DFT results

| compound | symmetry | system | theory | substitution energy [eV] |
|---|---|---|---|---|
| ScAgV2O7 | C2, No. 5 | Mo_{V} center, substitution level 1/6 | hybrid DFT (HSE06) | 2.64 |